When MoCl5 adsorbed on a full inhibitor layer of trimethoxy(propyl)silane (bound by Si(nPr)(OMe)3 → SiC6H15O3* + ½ H2; 1.8 per nm²), less one molecule per cell, on bare Pt(111) surface (at a gas pressure of 10 Pa, in a 1.67 nm² simulation cell) is calculated with transition-state theory on r2SCAN+rVV10 (remark: not checked against measurements; with estimated vibrations), the log10 of the equilibrium site occupancy (fraction of sites) by the intact molecule at 400 °C, neglecting reactions is 0.0. We ran RPBE on bcc Mo Σ33 (33.6°) asymmetric grain boundary (-2 -13 5)/(-3 -3 2) with an C interstitial (MLIP stability rank 64/76 (rank 1 most stable), solute coverage 0.72 atoms/nm²) (remark: not checked against measurements) and found that its E_seg relative to the most stable site in bulk Mo (negative if bound) is -0.21 eV. When W(110)/m-HfO₂(010)/W(110) stack with an interstitial O (1.6 Å from the outermost atomic plane of the electrode at interface 2, 9.4×10¹³ cm⁻²) is calculated with HSE06 hybrid DFT (remark: one site in one model; not checked against measurements), the E_form (E_F = electrode Fermi level, μ referenced to molecular O₂) is -4.09 eV. When the reaction Al* + 3 F* + 3 CH3SH(g) → Al(SCH3)3(g) + 3 HF(g) at the added Al atom (originally bonded to 5 F) on α-AlF3(01-12) with one added AlF3 unit (1.92 nm² cell) is calculated with HSE06-D3(BJ)//r2SCAN+rVV10 (remark: r2SCAN+rVV10 missed its lab check on which materials etch), the overall reaction energy, normalised to the number of atoms removed is 5.14 eV. When an O atom (bonded to 2 Ga and 1 Zn; to 1 In and 2 Ga without the defect; 3.81 Å from the defect) at an O vacancy (charge +2; the missing O was bonded to 2 In and 1 Ga; nearest metals Ga at 2.0 Å, In at 2.0 Å, In at 2.9 Å, In at 3.4 Å and Ga at 3.5 Å) in amorphous In-Ga-Zn-O (In:Ga:Zn = 1:2:1) is calculated with LAK on r2SCAN geometries (remark: such values missed their lab check; a learned potential made the glass; includes a lasting rearrangement of the glass), the ¹⁷O quadrupolar coupling constant C_Q is 3.51 MHz. When Pt(acac)2 adsorbed on Si-terminated PtSi(011) (axes b < a < c) (acac: acetylacetonate) is calculated with detailed balance with unit sticking on r2SCAN+rVV10//rev-vdW-DF2 (remark: the same calculation in rev-vdW-DF2 missed its lab check on binding energies), the log10 k_des (s⁻¹) at 200 °C is -9.6, the log10 k_des (s⁻¹) at 300 °C is -4.8 and the log10 k_des (s⁻¹) at 400 °C is -1.5. When the elementary step CHNH₂* + * → CHNH* + H* on C54-TiSi₂(111) with Si termination is calculated with harmonic transition-state theory on rev-vdW-DF2 (remark: this method missed its lab check on barriers), the log10 of the forward rate coefficient in s⁻¹ at 200 °C is 3.6, the log10 of the forward rate coefficient in s⁻¹ at 300 °C is 5.2, the log10 of the forward rate coefficient in s⁻¹ at 400 °C is 6.3 and the log10 of the backward rate constant in site⁻¹ s⁻¹ at 300 °C and unit coverages is 0.5. We ran r2SCAN meta-GGA on an O atom (bonded to 1 Ga and 2 Zn; 3.27 Å from the defect) at interstitial H (charge +1; as a hydroxyl; nearest metals Ga at 2.4 Å, Zn at 2.7 Å, Zn at 2.9 Å, Zn at 2.9 Å and Ga at 3.1 Å) in amorphous InGaZnO4 of low density (5.24 g/cm³) (remark: such values missed their lab check; a learned potential made the glass) and found that its ¹⁷O quadrupolar coupling constant C_Q is 5.22 MHz and its EFG asymmetry parameter η is 0.66.